Q: What does ωB97M-V//r2SCAN+rVV10 give for HCl on an isolated monolayer of WS₂ (intact molecule, surface coverage 0.72 nm^-2) (remark: not checked against measurements)?
A: The binding energy to the surface (negative if bound) is -0.16 eV.